| compound | system | method | remark | per-cell reduction in infrared intensity IIR, from peak height as a single-line equivalent [km/mol] |
|---|---|---|---|---|
| OH-terminated amorphous InGaZnO4 (6.9 OH nm⁻²) | loss peak (mostly the Si-H stretch of SiH3 bonded to O; the higher in wavenumber of 2 such) in the infrared difference spectrum (after less before, reacting groups only, field normal to the surface, 20 cm-1 line width) of the step O-SiH3* + H2O → O-SiH2(OH)* + H2 (earlier: SiH3(NiPr2) binds at O-H and loses NiPr2 as HNiPr2), 1.2 nm² cell | r2SCAN+rVV10 | not checked against measurements; one small patch, and a learned potential made the glass; the product may have lower forms | 35 |
| α-cristobalite SiO2(101) with 4.9 single silanols per nm² | loss peak (mostly the bend of OH bonded to Hf and Si) in the infrared difference spectrum (after less before, reacting groups only, field normal to the surface, 20 cm-1 line width) of the step O-HfCl3* + HCOOH → O-HfCl2(O2CH)* + HCl (earlier: HfCl4 binds at O-H and loses Cl as HCl), 1.6 nm² cell | r2SCAN+rVV10 | not checked against measurements; the product may have lower forms | 130 |